DFT results

Sc3InN(110) deposited on ZnAs(010); r2SCAN+rVV10 (remark: this method failed a lab check: work of separation); work of separation: 1.90 J/m²
NbB(010) deposited on hexagonal NbN(10-10); r2SCAN+rVV10; work of separation: 3.88 J/m²; shortest distance across: 2.02 Å; contact potential: -1.56 eV
CuAl2(110) deposited on RuSe2(100); r2SCAN+rVV10 (remark: this method failed a lab check: work of separation); work of separation: 2.01 J/m²
Ru(0001) deposited on Mg2PN3(100); r2SCAN+rVV10 (remark: this method failed a lab check: work of separation); work of separation: 1.86 J/m²
LuPd(111) deposited on CaTiSiO5(100); r2SCAN+rVV10 (remark: this method failed a lab check: work of separation); work of separation: 1.60 J/m²
Ag(001)/Sn-terminated Ti2SnC(0001); r2SCAN+rVV10; work of separation: 1.98 J/m²; work of adhesion (at most twice the metal's surface energy): 1.98 J/m²; contact angle: 58 degrees; spacing: 2.42 Å
Fddd TiSi2(010) on I4/mcm Ta2Ni(110); r2SCAN+rVV10; work of separation: 5.18 J/m²; shortest distance across: 2.19 Å; contact potential: 0.59 eV
6H SiC(0001)B deposited on ZnGeN2(100); r2SCAN+rVV10; work of separation: 2.94 J/m²; shortest distance across: 1.67 Å; interface dipole: 0.03 eV
hexagonal CdSe(11-20) deposited on MgAl2Se4(0001); r2SCAN+rVV10; work of separation: 0.19 J/m²; shortest distance across: 3.64 Å; interface dipole: 0.22 eV
NbFeSb(100) deposited on RuP2(101); r2SCAN+rVV10; work of separation: 3.45 J/m²; shortest distance across: 2.16 Å; interface dipole: -1.47 eV
SiO2(001) [P41212] deposited on tetragonal ZrO2(001); r2SCAN+rVV10; work of separation: 2.95 J/m²; shortest distance across: 1.64 Å; interface dipole: 1.42 eV
Au(111)/La-terminated La2SiO5(010); r2SCAN+rVV10 (remark: this method failed a lab check: a work of adhesion's change between two substrates); work of separation: 0.71 J/m²; work of adhesion (at most twice the metal's surface energy): 0.71 J/m²; contact angle: 115 degrees
Ca3GeO(001) deposited on ScAuSn(110); r2SCAN+rVV10; work of separation: 1.70 J/m²; shortest distance across: 2.88 Å; interface dipole: -2.00 eV
MgPdF6(01-12) deposited on Gd2Ti2O7(100); r2SCAN+rVV10; work of separation: 1.04 J/m²; shortest distance across: 1.94 Å; interface dipole: 1.13 eV
Al(111)/B-terminated HfB2(0001); r2SCAN+rVV10; work of separation: 3.41 J/m²; work of adhesion (at most twice the metal's surface energy): 2.06 J/m²; contact angle: 0 degrees; spacing: 2.01 Å
I-42d CdSiAs2(110) on I-42d AgAlS2(110); r2SCAN+rVV10; work of separation: 0.64 J/m²; shortest distance across: 2.17 Å; interface dipole: -0.62 eV